DFT results

## Mo<sub>2</sub>Nb<sub>6</sub>Hf(100) surface in #12
r2SCAN results
surface energy: 2.48 J/m2

## MgSbF<sub>5</sub> in #15
G₀W₀@r²SCAN results
computed band gap by G0W0: 8.08 eV

## BeCdGe2As4 in I-4, interstitial Br
r²SCAN, against HSE06's band edges results
defect's donor level, below the conduction-band bottom: 0.32 eV
defect's acceptor level, above the valence-band top: 0.87 eV
defect's deepest level, from the nearer band edge: 0.32 eV

## VCa<sub>2</sub>O<sub>3</sub> in #164, element: O, u: V 0
r²SCAN+U with 0 eV on V results
energy of a vacancy of O in a face: 6.02 eV

## Ni<sub>2</sub>CuTe<sub>4</sub> in #227
r2SCAN results
shear modulus: 27 GPa
Young's modulus: 72 GPa

## Sc2BC2 in I4/mmm
r2SCAN results
surface energy of the lowest termination of the easiest face: 1.30 J/m²
work function of the lowest termination of the easiest face: 3.22 eV

## Al2SeO6 in Pnnm
r2SCAN results
shear modulus: 119 GPa
Young's modulus: 291 GPa

## HfZr4N5 in I4/m, interstitial F
r2SCAN results
binding energy of one added F atom: 0.39 eV
volume that one added F atom takes up: 11.3 Å³
change of the cell's net moment with one F atom added: 0.00 μB

## HfCu<sub>2</sub>Ba<sub>2</sub>S<sub>5</sub> in #12
DD-r²SCANH with spin-orbit coupling results
excess of the least direct gap over the band gap by DD-r2SCANH: 0.26 eV

## Ce1 Co1 In5 in P4/mmm
r2SCAN results
largest atomic moment: 1.06 μB
magnetisation: 0.00 T
size of the spin polarisation at Fermi level: 0.00 %

## Cu2Al2Te3S in C2
the study of doping limits (r²SCAN+rVV10, against HSE06's band edges) results
n-type doping limit below the conduction-band bottom: 1.15 eV
p-type doping limit above the valence-band top: -0.15 eV
lower doping limit: -0.15 eV

## BeY<sub>2</sub>C<sub>2</sub> in #139
r²SCAN+rVV10 results
shear modulus: 46 GPa
Young's modulus: 122 GPa